DFT results

| compound | symmetry | functional | remark | maximum zone-center phonon frequency (no LO-TO splitting) [1/cm] |
|---|---|---|---|---|
| Mg-Ti-Pt-Pd compound MgTiPtPd | F-43m, No. 216 | SOGGA11 | without LO-TO splitting | 287 |